## Sc(SO4)2(H2O)4⁻ (aq), pentagonal bipyramidal, singlet, ligand bound by 3 sulfuryl O; ligand, in any protonation state: sulfate
ωB97M-V/SMD//B3LYP-D4 with no outer waters results
Sc IAO atomic charge: 1.36 e
average net charge per SO4 ligand from IAO population analysis: -1.46 e
average IAO charge per water ligand: 0.14 e
highest IAO charge on any H atom: 0.443 e